Q: What does rev-vdW-DF2 give for a 2D sheet of NbBiSn2O6 (space group R3) (1 layer thick)?
A: The calculated direct band gap is 2.863 eV.

Task: estimate the DFT (LDA) result for ordered Al0.5Ga0.5Sb0.25As0.75 (space group Cmm2).
Answer: bulk modulus B_0 68 GPa

Experiment gives CdF2 (Fm-3m) an ionisation energy of 11.7 eV (photoemission threshold, UPS).
Q: What does HSE06@PBE give for the (110) face of fluorite cadmium(II) fluoride (space group Fm-3m) (slab thickness = 5.6 Å)?
A: The ionization energy is 8.7 eV.

Task: estimate the MS2 result for Br substituting for Se in Te2Se (space group C2) (1 in 8) (remark: doubtful: it includes the strain energy of another functional's geometry).
Answer: energy of substitution 0.3 eV

Task: estimate the DFT-PBEsol result for a phosphorus-for-arsenic substitution in cristobalite-type boron arsenate (substitution level 1/5).
Answer: calculated widest band gap in the vicinity of the Fermi level 4.567 eV and calculated gap between the highest occupied and lowest unoccupied levels 4.567 eV

Q: What does DFT-PBE give for the (110) face of Ru2VTa (space group P4/mmm) (slab thickness = 6.2 Å)?
A: The average DOS within approximately ±0.2 eV of the Fermi level is 1.039 states/eV per atom.

Q: What does DFT-PBEsol give for ordered Hf0.5Ti0.5Si (space group P21/m)?
A: The mean atomic volume is 16 Å3/atom.

Q: What does DFT-r2SCAN give for Cu3AlSc4 (space group Im-3m)?
A: The mean atomic volume is 18 Å3/atom.

Task: estimate the DFT-PBE result for HfTiNb2Ge8 (space group C222).
Answer: mean Hf–neighbor distance (10 nearest neighbors) 2.863 Å

When InAs (F-43m) is measured, the ionisation energy is 5.31 eV (photothreshold).
Q: What does DFT (LDA) give for the (11-20) face of wurtzite indium(III) arsenide (slab thickness = 4.4 Å)?
A: The ionization energy is 5.5 eV.

Task: estimate the DFT-PBE result for the (010) face of NiCoSi2 (space group Pmc21) (slab thickness = 11.7 Å).
Answer: average DOS within approximately ±0.2 eV of the Fermi level 0.512 states/eV per atom

Q: What does DFT (LDA) give for a neutral hydrogen interstitial in ordered PbZr0.5Ti0.5O3 (space group Pm) (30-atom supercell, referenced to the pure elements) (remark: doubtful: it includes the strain energy of another functional's geometry)?
A: The defect formation enthalpy ΔH_f is 0.6 eV.